Calculated properties

According to HISS+SOC, the (112̄0) surface plane of K₆O₂Se (space group P3̄1m, no. 162) (film 6.9 angstroms in thickness) has a calculated smallest direct gap of 2.143 eV.